Computed values

According to PBEsol, the (111) face of fcc Ti (d_slab = 14.2 Å) has an electron work function of 4.56 eV. Experimentally, Ti (P63/mmc) has a work function of 4.33 eV (clean surface in vacuum).
At the PBEsol level, the (10-10) face of MgSiN2 in R-3m (d_slab = 4.1 Å) shows an electron work function of 3.52 eV.